DFT results

Q: What does PBE+U give for GdTeF in Pnma?
A: The largest spin moment on one atom is 6.870 μB.